Computed values

initially bare Si(100), with buckled dimers (p(2×2)), then modified (added HBr: 1.7 per nm²), recoil ejection of H from the surface, kick along the outward normal to the H atom, which has 1 H-Si bond to the surface and lies 0.64 Å below the highest atom, 1.18 nm² cell at 0 K, one trajectory after a recoil of 3.7 eV by r2SCAN molecular dynamics → displacement of H along the outward surface normal after 2.14 fs 0.53 Å, displacement of H along the outward surface normal after 4.96 fs 1.05 Å, displacement of H along the outward surface normal after 9.24 fs 1.56 Å, displacement of H along the outward surface normal after 15.34 fs 2.05 Å